Simulation summary

| Crystal | Symmetry | Case | Method | Remark | Result |
|---|---|---|---|---|---|
| Hg$_2$Cd$_3$S$_5$ | Imm2, orthorhombic | - | PET-OMAD-S (machine-learned potential) | - | lowest optical phonon at the zone centre (negative if imaginary) 22.70 cm⁻¹ |
| ScBi2Sb | Cmc21 | - | MACE-MPA-0 (machine-learned potential) | doubtful: it relaxed to a cell whose proportions differ from the given one's by over 8% | lowest optical phonon at the zone centre (negative if imaginary) 22.52 cm⁻¹ |
| ZnIr$_3$La$_4$ | Pmm2, orthorhombic | - | PET-OMat-S (machine-learned potential) | - | lowest optical phonon at the zone centre (negative if imaginary) 33.59 cm⁻¹ |
| YBa$_4$SbSe$_8$ | Cmmm, orthorhombic | - | MACE-MPA-0 (machine-learned potential) | - | lowest optical phonon at the zone centre (negative if imaginary) -49.48 cm⁻¹ |
| In5BAs6 | Pm | - | PET-OMAD-S (machine-learned potential) | - | lowest optical phonon at the zone centre (negative if imaginary) 33.63 cm⁻¹ |
| CaSeO$_4$ | I4$_1$/a, tetragonal | - | PBEsol | - | lowest optical phonon at the zone centre (negative if imaginary) 141.9 cm⁻¹; mean electronic relative permittivity 3.414; long-wavelength refractive index (mean over directions) 1.848; birefringence (extraordinary less ordinary index) -0.025 |
| NaK$_2$NF$_6$ | Fm$\bar{3}$m, cubic | - | PBEsol | - | lowest optical phonon at the zone centre (negative if imaginary) 59.58 cm⁻¹ |
| Ga$_2$BN$_3$ | Imm2, orthorhombic | under 5 GPa | PBEsol | - | lowest optical phonon at the zone centre (negative if imaginary) 177.6 cm⁻¹ |